DFT results

Task: estimate the r²SCAN result for FeNiPt₆ (No. 123).
Answer: theoretical density 18.43 g/cm³, E_compound − E_competing phases 17 meV atom⁻¹, crystal binding energy relative to isolated atoms 5.62 eV atom⁻¹ and D(E_F) 0.92 per eV per atom

Task: estimate the r²SCAN result for MoBe16Sn7Ge8As32 (P-4).
Answer: theoretical density 5.02 g/cm³, E_compound − E_competing phases 39 meV atom⁻¹ and crystal binding energy relative to isolated atoms 3.53 eV atom⁻¹

Q: What does r²SCAN give for Nb₃₆PtGa₁₇C₁₈ (No. 187)?
A: The theoretical density is 7.87 g/cm³, the E_compound − E_competing phases is 10 meV atom⁻¹, the crystal binding energy relative to isolated atoms is 6.47 eV atom⁻¹ and the D(E_F) is 0.42 per eV per atom.

Q: What does r²SCAN+rVV10 give for Sc₂OsSi (No. 225)?
A: The theoretical density is 7.67 g/cm³, the E_compound − E_competing phases is 207 meV atom⁻¹, the crystal binding energy relative to isolated atoms is 5.96 eV atom⁻¹ and the D(E_F) is 0.28 per eV per atom.